{"formula": "NbWS3Se", "sg": "P3m1", "case": "neutral H_i defect, supercell size: 24 atoms, reference: pure elements", "xc": "vdW-DF", "remark": "doubtful: it includes the strain energy of another functional's geometry", "E_f [eV]": -0.2}
{"formula": "Co2Si", "sg": "Pnma", "case": "neutral Co vacancy (site 1 of 2), 24-atom cell, Si-rich", "xc": "MACE-MPA-0 (machine-learned potential)", "E_f [eV]": 0.6}
{"formula": "A-lanthanum sesquioxide", "case": "neutral Vac_O defect (4-fold site), in the lanthanum-rich limit, using a cell of 30 atoms", "xc": "PBEsol", "E_f [eV]": 0.8}
{"formula": "Fe4CoPdNi2", "sg": "Amm2", "case": "neutral Fe-on-Pd antisite, 32-atom cell, from the pure elements", "xc": "vdW-DF", "remark": "doubtful: it includes the strain energy of another functional's geometry", "E_f [eV]": -0.2}
{"formula": "TaNbVN3", "sg": "P3m1", "case": "neutral Nb-on-V antisite, 24-atom cell, from the pure elements", "xc": "LDA", "remark": "doubtful", "E_f [eV]": -0.1}
{"formula": "ordered Sc0.5In0.5N", "sg": "P-1", "case": "neutral Vac_Sc defect (site 1 of 2), supercell size: 24 atoms, reference: pure elements", "xc": "PET-OMat-S (machine-learned potential)", "E_f [eV]": 8.5}
{"formula": "BaLaAlO4", "sg": "I4mm", "case": "neutral Ba vacancy, 35-atom cell, from the pure elements", "xc": "PBEsol", "E_f [eV]": 8.1}
{"formula": "Zr3NbC4", "sg": "R-3m", "case": "neutral Vac_C defect (next to 3 Nb and 3 Zr), supercell size: 32 atoms, reference: pure elements", "xc": "PBEsol", "E_f [eV]": 1.0}
{"formula": "rhombohedral diantimony tritelluride", "case": "neutral Te_i defect, in the antimony-rich limit, using a cell of 35 atoms", "xc": "PET-OMAD-S+D3(BJ) (machine-learned potential)", "E_f [eV]": 2.6}
{"formula": "B2CS", "sg": "R3m", "case": "neutral H_i defect, supercell size: 28 atoms, reference: pure elements", "xc": "BLYP", "remark": "doubtful: it includes the strain energy of another functional's geometry", "E_f [eV]": 2.0}
{"formula": "ordered W0.5Mo0.5O3", "sg": "P4cc", "case": "neutral W_Mo defect, supercell size: 32 atoms, reference: pure elements", "xc": "PW91", "remark": "doubtful: it includes the strain energy of another functional's geometry", "E_f [eV]": -1.0}
{"formula": "ordered Cd0.5Hg0.5Te", "sg": "Cm", "case": "neutral Vac_Hg defect (site 2 of 3), supercell size: 36 atoms, reference: pure elements", "xc": "r²SCAN", "remark": "doubtful", "E_f [eV]": 1.8}
{"formula": "LiRh2Si2", "sg": "P4/mbm", "case": "neutral Vac_Rh defect, supercell size: 30 atoms, reference: pure elements", "xc": "PBE", "E_f [eV]": 2.4}
{"formula": "ordered W0.5Mo0.5SeTe", "sg": "P3m1", "case": "neutral Se_W defect, supercell size: 24 atoms, reference: pure elements", "xc": "rev-vdW-DF2", "E_f [eV]": 2.9}
{"formula": "MgHfTa2O8", "sg": "C2", "case": "neutral Vac_Ta defect (site 1 of 2), supercell size: 24 atoms, reference: pure elements", "xc": "PW91", "remark": "doubtful: it includes the strain energy of another functional's geometry", "E_f [eV]": 16.2}
{"formula": "mixed-valence perovskite CsAuCl3", "case": "neutral Vac_Cs defect, supercell size: 30 atoms, reference: pure elements", "xc": "PBE+D3", "remark": "doubtful: it includes the strain energy of another functional's geometry", "E_f [eV]": 5.8}
{"formula": "NaAlGe", "sg": "P4/nmm", "case": "neutral Ge_Al defect, supercell size: 24 atoms, reference: pure elements", "xc": "PBE", "E_f [eV]": 0.6}
{"formula": "SnBiSbTe4", "case": "neutral Te vacancy (next to 3 Sb and 3 Sn) in a sheet, 28-atom cell, from the pure elements", "xc": "LAK", "remark": "doubtful: it includes the strain energy of another functional's geometry", "E_f [eV]": 1.5}
{"formula": "Ti2SnCN2", "sg": "P3m1", "case": "neutral Sn_Ti defect (next to 6 N), supercell size: 24 atoms, reference: pure elements", "xc": "PET-MAD-S 1.6 (machine-learned potential)", "E_f [eV]": 5.9}
{"formula": "ordered KMg0.5Zn0.5F3", "sg": "Fm-3m", "case": "neutral Cu_i defect, supercell size: 30 atoms, reference: pure elements", "xc": "PBE", "E_f [eV]": 4.9}
{"formula": "cesium aluminum bromide", "sg": "Pnma", "case": "neutral Br_i defect, supercell size: 24 atoms, reference: pure elements", "xc": "PBEsol", "E_f [eV]": 0.3}
{"formula": "D019 ZrNi3", "case": "neutral Vac_Zr defect, in the nickel-rich limit, using a cell of 24 atoms", "xc": "LDA", "remark": "doubtful: it includes the strain energy of another functional's geometry", "E_f [eV]": 3.9}
{"formula": "TiNbGe4", "sg": "F222", "case": "neutral Vac_Nb defect, supercell size: 36 atoms, reference: pure elements", "xc": "SevenNet-l3i5 (machine-learned potential)", "E_f [eV]": 2.6}
{"formula": "ordered AlP0.375As0.625", "sg": "Cm", "case": "neutral As_P defect (site 2 of 3), supercell size: 32 atoms, reference: pure elements", "xc": "PBE", "E_f [eV]": 0.3}